Calculated properties

Compound	Case	Theory	Chlorine-indium distance in the transition-state geometry, for the bond that forms [Å]	Carbon-oxygen distance in the transition-state geometry, for the bond that forms [Å]	Interatomic C-Cl distance in the activated complex (bond cleaved by the reaction) [Å]	Minimum possible magnitude of the TS imaginary frequency [1/cm]
bare bixbyite In2O3(111) surface	ligand transfer O* + CCl4 → O-CCl3* + Cl*, which hands Cl to a top In atom (originally bonded to 5 O), 1.78 nm² cell	r2SCAN+rVV10	4.06	3.73	2.54	143